First-principles data

Within r2SCAN meta-GGA, neutral V_Ti (site 2 of 3) in RuMo4Ti3N8 (Cm) (cell size N_atoms = 32) is found to have a DOS near E_F (about ±0.4 eV) of 0.329 states/eV per atom.